According to DFT-r2SCAN, Co7Ga [P-6m2] has a net magnetization of 1.52 Bohr magnetons per atom.

At the RPBE against the same mixture level, Ir2Si [Pnma] (compare: mixture) shows a ΔE_RPBE vs. competing-phase mixture of 54 meV per atom.

According to r2SCAN+rVV10, B2Cd3F4O4 [C2] has a mean atomic volume of 11.7 Å³/atom.

At the DFT-PBE level, Mg7Tb [R-3m] (no spin) shows a mean atomic volume of 24.1 Å³/atom.